Formula  Symmetry  Theory  Heat of formation [eV/atom]  expt.
NbScMg2O6  C2/m  GGA-PBEsol  -2.89  -
Nb2Zr4B3C  C2  PET-OMAD-S (machine-learned potential)  -0.47  -
BiCuSe2  R3m  r2SCAN+SOC  -0.17  BiCuSe2 (phase not stated): formation enthalpy = -105.9 kJ/mol (298 K, EMF)
Ti3Ir  Fm-3m  MACE-MPA-0 (machine-learned potential)  -0.55  -